Computed values

With PBEsol on HSE06 geometries, we obtain for a vacancy of Al in wurtzite AlN (P63mc) (charge 0, spin 3/2, about C3v symmetry, nucleus: Al with 4 N at 1.86 to 1.89 Å, 1.86 Å from the atom with the most spin, mean of 6 alike) (remark: the isotropic part lacks core polarization) an isotropic ²⁷Al hyperfine coupling a of -7.08 MHz and an axial ²⁷Al hyperfine coupling b (A∥ = a + 2b) of 0.37 MHz.
Calculations on a single Pd adatom on hydroxylated α-Al2O3(0001), with 15.3 bridging OH per nm² (not reacted with the substrate) with DFT (PBEsol) (remark: the same calculation in r2SCAN+rVV10 missed its lab check) yield a binding energy against the free atom (positive if bound) of 1.33 eV.
Calculations on a single Kr atom on free-standing nanoporous graphene (one hexagon of six C atoms removed, 6 pore-edge atoms substituted by O) with transition-state theory on HSE06-D3(BJ) on r2SCAN+rVV10 geometries (remark: not checked against measurements; rough, by a factor of ten or more; no tunnelling) yield a log10 of the rate of crossing the barrier through the sheet in s⁻¹ (per opening, from the gas at 1 bar, 25 °C) of -5.9 and a log10 of the rate of crossing the barrier through the sheet in s⁻¹ (per opening, from the gas at 1 bar, 400 °C) of 0.7.
Calculations on CH2CC_ads → CHCC_ads + H_ads on silicon-terminated CoSi2(111) with r2SCAN+rVV10//rev-vdW-DF2 (remark: not checked against measurements) yield a reaction energy (each species adsorbed separately) of 0.25 eV.